{"compound": "hcp cobalt metal(0001) slab", "system": "4.0 Å film", "method": "LDA", "density of states within about 0.2 eV of the Fermi level [states/eV per atom]": 0.892, "spin polarisation near the Fermi level [%]": -61.09, "largest spin moment on one atom [μB]": 1.702}
{"compound": "PdPb2", "space_group": "I4/mcm, #140", "method": "PBE", "density of states within about 0.2 eV of the Fermi level [states/eV per atom]": 0.519}
{"compound": "Nb2VCN2(001) slab", "space_group": "I4/mmm, #139", "system": "13.4 Å film", "method": "PBE", "density of states within about 0.2 eV of the Fermi level [states/eV per atom]": 0.557}
{"compound": "TiSn2Se6", "space_group": "C2/m, #12", "method": "PBE+D3(BJ)", "density of states within about 0.2 eV of the Fermi level [states/eV per atom]": 0.293}
{"compound": "cobalt monoaluminide(11-20) slab", "space_group": "R-3m, #166", "system": "8.1 Å film", "method": "PBE", "density of states within about 0.2 eV of the Fermi level [states/eV per atom]": 0.869, "spin polarisation near the Fermi level [%]": -41.73, "largest spin moment on one atom [μB]": 1.163}
{"compound": "MnCoGe2", "space_group": "C2/m, #12", "method": "vdW-DF-cx", "density of states within about 0.2 eV of the Fermi level [states/eV per atom]": 0.666, "spin polarisation near the Fermi level [%]": 35.06, "largest spin moment on one atom [μB]": 0.828}
{"compound": "AgFeAs", "space_group": "P4/nmm, #129", "method": "revPBE", "remark": "doubtful", "density of states within about 0.2 eV of the Fermi level [states/eV per atom]": 0.453}
{"compound": "NiCdSn2(10-10) slab", "space_group": "P-3m1, #164", "system": "14.6 Å film", "method": "vdW-DF2", "density of states within about 0.2 eV of the Fermi level [states/eV per atom]": 0.545}
{"compound": "L10 IrV(110) slab", "system": "11.5 Å film", "method": "PBEsol", "density of states within about 0.2 eV of the Fermi level [states/eV per atom]": 1.087}
{"compound": "TiRuGe", "system": "(001) thin film, about 12 Å thick (on the ordered crystal's own axes), with W for the outermost Ti", "method": "PBE", "density of states within about 0.2 eV of the Fermi level [states/eV per atom]": 0.808}
{"compound": "TiPtSi2", "space_group": "Pmn21", "system": "(100) surface, 8.1 Å film", "method": "PBE", "density of states within about 0.2 eV of the Fermi level [states/eV per atom]": 0.499}
{"compound": "TaNb5P6(010) slab", "space_group": "Imm2, #44", "system": "15.1 Å film", "method": "PBE", "density of states within about 0.2 eV of the Fermi level [states/eV per atom]": 0.423}
{"compound": "C54 TiGe2", "space_group": "Fddd", "system": "(100) surface, 7.6 Å film", "method": "PBEsol", "density of states within about 0.2 eV of the Fermi level [states/eV per atom]": 0.792}
{"compound": "RuPtAuCu(110) slab", "space_group": "Pmm2, #25", "system": "9.0 Å film", "method": "PBE", "density of states within about 0.2 eV of the Fermi level [states/eV per atom]": 1.144, "spin polarisation near the Fermi level [%]": 3.81, "largest spin moment on one atom [μB]": 0.332}
{"compound": "fluorite-type platinum dialuminide(110) slab", "space_group": "Fm-3m, #225", "system": "10.4 Å film", "method": "optB86b-vdW", "density of states within about 0.2 eV of the Fermi level [states/eV per atom]": 0.453}
{"compound": "L11 CoPt", "space_group": "R-3m", "system": "(10-10) surface, 3.8 Å film", "method": "PBEsol", "density of states within about 0.2 eV of the Fermi level [states/eV per atom]": 1.317, "spin polarisation near the Fermi level [%]": -65.15, "largest spin moment on one atom [μB]": 2.016}
{"compound": "InAlNSb", "space_group": "R3m, #160", "method": "PBE+D3(BJ)", "density of states within about 0.2 eV of the Fermi level [states/eV per atom]": 0.242}
{"compound": "BeAlB", "system": "(110) film, about 9 Å thick, with Mg for the outermost Al", "method": "PBEsol+D3", "remark": "doubtful", "density of states within about 0.2 eV of the Fermi level [states/eV per atom]": 0.280}
{"compound": "PtPdGeSi(001) slab", "space_group": "P21/m, #11", "system": "12.2 Å film", "method": "r²SCAN", "density of states within about 0.2 eV of the Fermi level [states/eV per atom]": 0.302}
{"compound": "TiVSi4(010) slab", "space_group": "Amm2, #38", "system": "6.9 Å film", "method": "PW91", "density of states within about 0.2 eV of the Fermi level [states/eV per atom]": 0.530}
{"compound": "ZrTaC2", "space_group": "P4/mmm, #123", "method": "PBEsol", "density of states within about 0.2 eV of the Fermi level [states/eV per atom]": 0.289}
{"compound": "WGeSi", "system": "(001) thin film, about 12 Å thick ({101} on the underlying tetragonal axes), with Ta for the outermost Ge", "method": "PBE", "density of states within about 0.2 eV of the Fermi level [states/eV per atom]": 0.451}
{"compound": "Ti2Pd3(001) slab", "space_group": "Cmcm, #63", "system": "9.3 Å film", "method": "PBEsol", "density of states within about 0.2 eV of the Fermi level [states/eV per atom]": 0.961}
{"compound": "titanium dihydride", "system": "(110) thin film, about 8 Å thick", "method": "revPBE", "density of states within about 0.2 eV of the Fermi level [states/eV per atom]": 0.513}
{"compound": "HfTi4N5", "space_group": "I4/m", "system": "(001) surface, 8.7 Å film", "method": "r²SCAN", "density of states within about 0.2 eV of the Fermi level [states/eV per atom]": 0.442}
{"compound": "nickel", "system": "(10-10) thin film, about 9 Å thick, with Cu for the outermost Ni", "method": "PBE", "density of states within about 0.2 eV of the Fermi level [states/eV per atom]": 1.620, "spin polarisation near the Fermi level [%]": -75.86, "largest spin moment on one atom [μB]": 0.646}
{"compound": "GeBiTe2", "space_group": "R-3m, #166", "method": "vdW-DF-cx", "density of states within about 0.2 eV of the Fermi level [states/eV per atom]": 0.486, "mean Fermi velocity [10⁵ m/s]": 9.752}
{"compound": "titanium disilicide", "system": "(001) thin film, about 7 Å thick", "method": "r²SCAN", "density of states within about 0.2 eV of the Fermi level [states/eV per atom]": 0.415}
{"compound": "L12 Fe3Pt(111) slab", "system": "8.6 Å film", "method": "PBE", "density of states within about 0.2 eV of the Fermi level [states/eV per atom]": 1.209, "spin polarisation near the Fermi level [%]": -77.33, "largest spin moment on one atom [μB]": 2.832}
{"compound": "rhombohedral vanadium trioxide(0001) slab", "system": "7.1 Å film", "method": "PBEsol", "remark": "doubtful", "density of states within about 0.2 eV of the Fermi level [states/eV per atom]": 0.580, "spin polarisation near the Fermi level [%]": 67.42}
{"compound": "HfZrAu4(100) slab", "space_group": "C2/m, #12", "system": "8.7 Å film", "method": "PBEsol", "density of states within about 0.2 eV of the Fermi level [states/eV per atom]": 0.733}
{"compound": "Fe2PCl", "space_group": "P4mm", "method": "rev-vdW-DF2", "density of states within about 0.2 eV of the Fermi level [states/eV per atom]": 0.671, "mean Fermi velocity [10⁵ m/s]": 2.322, "spin polarisation near the Fermi level [%]": -23.62, "largest spin moment on one atom [μB]": 2.077}